With transition-state theory on r2SCAN+rVV10 (no better than guessing on published processes), we obtain for the initial uptake of (1,3-cyclohexadiene)(p-cymene)ruthenium with no inhibitor on clean Mo(110) compared with amorphous SiO2 with an OH density of 4.1 nm⁻² (gas-phase precursor at a pressure of 10 Pa) (remark: this method missed its lab check on sticking probabilities; first steps on ideal surfaces, not a film's selectivity; one patch of a glass that a learned potential made; the limits are for a further step that takes 1 s or no time; the slab has a lower form; this approach missed its lab check on selectivity; uptake on Mo(110) may be too high; uptake on SiO2 may be too low) a minimum log10 ratio of the uptake rate on Mo(110) to that on SiO2 at 150 °C of 1.3, a minimum log10 ratio of the uptake rate on Mo(110) to that on SiO2 at 250 °C of 2.3, a minimum log10 ratio of the uptake rate on Mo(110) to that on SiO2 at 350 °C of 3.1, an upper end of the range of log10(rate on Mo(110) / rate on SiO2) for uptake at 150 °C of 7.1, an upper end of the range of log10(rate on Mo(110) / rate on SiO2) for uptake at 250 °C of 9.6 and an upper end of the range of log10(rate on Mo(110) / rate on SiO2) for uptake at 350 °C of 11.3.